First-principles data

r2SCAN+rVV10 gives a chlorine adatom on copper (100) a d(ad–Cu), shortest, most stable site of 2.46 angstrom, a height above the topmost atom of the clean surface at the most stable adsorption site of 1.70 angstrom, a net Bader charge at the lowest-energy adsorption site of -0.58 e and an unsigned Hirshfeld spin moment of the adatom in its ground-state adsorption site of 0.00 Bohr magnetons.